* AlSiCN (P3m1), ε_biax = +2.4% in the (0001) plane, all other strains zero: DFT (LDA) lowest zone-centre optic mode frequency (negative when imaginary) 249.4 cm-1, relative permittivity εr (electronic contribution, averaged over directions) 5.819, isotropically averaged refractive index n(λ → ∞) 2.412, birefringence n∥ − n⊥ relative to the optic axis -0.016
* MoPt (P4/mmm): hybrid DFT (HSE06) lowest zone-centre optic mode frequency (negative when imaginary) 132.4 cm-1
* Rh2O3(II)-type indium oxide, +1.5% [010] uniaxial strain: DFT-PBEsol strain energy Es 1.725 meV per atom, σ (uniaxial, tension positive) 3.009 GPa
* BeAg2SiTe4 (I-42m): v2-sregTM orientationally averaged effective hole mass (harmonic average) 0.206 mₑ
* InGa2Al2As5 (Cm): r²SCAN0 calculated minimum direct band gap 2.441 eV
* Y2BiTe (R-3m): MS-PBEl mean atomic volume 30 Å^3/atom
* Mg3CdSSeTe2 (Cm), under 1 GPa pressure: hybrid DFT (HSE06) calculated minimum direct band gap 2.428 eV
* Y3C (R-3m): DFT (r2SCAN) density of states N(E) averaged over approximately EF ± 0.2 eV 1.099 states/eV per atom, average Fermi velocity 1.785 10⁵ m/s, Drude plasma energy ħω_p averaged over directions 2.375 eV, unscreened plasma energy in the basal plane 2.353 eV, ħω_p,c 2.418 eV, ρ0λ averaged over transport directions 21.82 10⁻¹⁶ Ω m²